Simulation summary

At the SevenNet-0 (machine-learned potential) level, Ru2Cu2Zn3Cd [Fmmm] (+2% biaxial strain in the (001) plane) (remark: without LO-TO splitting) shows a highest phonon wavenumber at q = 0 (without LO–TO splitting) of 231 1/cm.
According to PBEsol+D3(BJ), SiP [R-3m] (at 3 GPa) has a lowest zone-center optical phonon frequency (negative if imaginary) of 99.55 1/cm.